Calculated properties

With r2SCAN+D3(BJ), we obtain for an Al_{i}^× center in Al2Ru3La5 [No. 199] (40-atom cell, from the pure elements) (remark: doubtful) a formation energy of 1.78 eV. Calculations on a He_{i}^× center in ZrLiCsF6 [No. 149] (27-atom cell, from the pure elements) with r2SCAN yield a formation energy of 0.04 eV. With PBEsol, we obtain for a V_{Ca}^× center in La5Ca3Se8 [No. 166] (32-atom cell, from the pure elements) a formation energy of 2.16 eV. With vdW-DF3-opt2, we obtain for a V_{W}^× center in WHfSi [No. 62] (24-atom cell, from the pure elements) (remark: doubtful: it includes the strain energy of another functional's geometry) a formation energy of 2.17 eV. Calculations on a V_{Ag}^× center in IrAg2CaF8 [No. 10] (36-atom cell, from the pure elements) with r2SCAN+D3(BJ)-ATM (remark: doubtful: it includes the strain energy of another functional's geometry) yield a formation energy of 0.99 eV. With LDA, we obtain for a H_{i}^× center in Sc8As3Te4S [No. 166] (32-atom cell, from the pure elements) (remark: doubtful: it includes the strain energy of another functional's geometry) a formation energy of 0.15 eV. With SevenNet-0 (machine-learned potential), we obtain for a V_{I}^× center (next to 2 Ga and 1 Y) in GaYI4 [No. 12] (36-atom cell, from the pure elements) (remark: doubtful: it includes the strain energy of another functional's geometry) a formation energy of 1.85 eV. With MACE-MPA-0 (machine-learned potential), we obtain for a V_{La}^× center in inverse perovskite InLa3O (40-atom cell, from the pure elements) a formation energy of 1.32 eV. With PBEsol, we obtain for a Sn_{Si}^× center (next to 1 Ge and 3 Si) in Sn6GeSi3 [No. 160] (30-atom cell, from the pure elements) (remark: doubtful: it relaxed to a cell whose proportions differ from the given one's by over 8%) a formation energy of -0.59 eV. With MACE-MPA-0 (machine-learned potential), we obtain for a Ge_{Te}^× center (next to 3 Sb) in a sheet of GeSb2Te4 (28-atom cell, from the pure elements) a formation energy of 1.10 eV. Calculations on a V_{Sc}^× center (next to 5 Cl and 1 Ni) in NiSc7Cl12 [No. 148] (40-atom cell, from the pure elements) with PBEsol yield a formation energy of 2.15 eV. Calculations on a neutral Ar interstitial in MgZr2Al [P4/mmm] (36-atom cell, from the pure elements) with HSE06 (remark: doubtful: it includes the strain energy of another functional's geometry) yield a formation energy of 5.67 eV. With LDA, we obtain for a Sn_{i}^× center in SnZr2S6 [No. 164] (36-atom cell, from the pure elements) (remark: doubtful: it includes the strain energy of another functional's geometry) a formation energy of 0.32 eV. Calculations on a neutral Au vacancy (site 1 of 3) in PtAu3 [Pmm2] (32-atom cell, Pt-rich) with r2SCAN yield a formation energy of 0.40 eV. With r2SCAN, we obtain for an Y_{i}^× center in Zn2Ni3Y [No. 65] (36-atom cell, from the pure elements) a formation energy of 3.70 eV. Calculations on a V_{Cd}^× center (next to 3 S and 1 Te) in Cd2Pb2S3Te [No. 6] (32-atom cell, from the pure elements) with PBEsol (remark: doubtful) yield a formation energy of 2.15 eV. With PET-MAD-S 1.6 (machine-learned potential), we obtain for a V_{Te}^× center (site 1 of 3) in SnGeSeTe [No. 156] (48-atom cell, from the pure elements) a formation energy of 1.92 eV. With r2SCAN, we obtain for a V_{Ba}^× center (next to 1 I and 10 P) in Ba2P7I [No. 11] (40-atom cell, from the pure elements) a formation energy of 6.19 eV. Calculations on a V_{As}^× center (site 1 of 2) in Ga3PAsSb [No. 156] (36-atom cell, from the pure elements) with r2SCAN+D3(BJ)-ATM yield a formation energy of 3.67 eV. With PET-OMat-S (machine-learned potential), we obtain for a V_{Al}^× center (5-fold site) in Al2AuPtCa [No. 129] (30-atom cell, from the pure elements) a formation energy of 1.28 eV. Calculations on a V_{Mo}^× center (15-fold site) in NiMo9Si6 [No. 5] (32-atom cell, from the pure elements) with optB88-vdW (remark: doubtful: it includes the strain energy of another functional's geometry) yield a formation energy of 1.59 eV. Calculations on a neutral Cl vacancy (6-fold site) in Cs3CdCl5 [I4/mcm] (36-atom cell, from the pure elements) with PBEsol yield a formation energy of 3.21 eV. Calculations on a V_{Y}^× center in Zn2AgY3Mg3 [No. 157] (27-atom cell, from the pure elements) with MACE-MPA-0 (machine-learned potential) yield a formation energy of 2.48 eV. Calculations on a Sc_{Pt}^× center (next to 1 Al, 5 Ga and 3 Sc) in AlGa3Pt2Sc2 [No. 8] (32-atom cell, from the pure elements) with r2SCAN yield a formation energy of 3.65 eV. With PBEsol, we obtain for a neutral He interstitial in MgY2Rh [P4/mmm] (32-atom cell, from the pure elements) a formation energy of 1.64 eV. With MS-B86bl, we obtain for a neutral Sc-on-Sb antisite in SrScSb [P4/nmm] (24-atom cell, from the pure elements) (remark: doubtful: it includes the strain energy of another functional's geometry) a formation energy of 4.24 eV. Calculations on a V_{La}^× center (site 1 of 3) in In6YLa5 [No. 12] (24-atom cell, from the pure elements) with optPBE-vdW (remark: doubtful: it includes the strain energy of another functional's geometry) yield a formation energy of 1.76 eV. With PBEsol, we obtain for a B_{C}^× center (site 2 of 2) in YLaBC2 [No. 107] (25-atom cell, from the pure elements) a formation energy of 0.49 eV. Calculations on a V_{Au}^× center in Ag2Au [No. 139] (27-atom cell, Au-rich) with r2SCAN yield a formation energy of 0.75 eV. Calculations on a V_{Sr}^× center in In5Sr [No. 216] (24-atom cell, In-rich) with PET-OMat-S (machine-learned potential) yield a formation energy of 0.82 eV. Calculations on a V_{La}^× center (site 2 of 2) in AlZnLa [No. 44] (24-atom cell, from the pure elements) with PET-MAD-S 1.6 (machine-learned potential) yield a formation energy of 2.99 eV. With PBEsol, we obtain for a Br_{i}^× center in TlGeSbBr6 [No. 149] (27-atom cell, from the pure elements) a formation energy of 0.59 eV.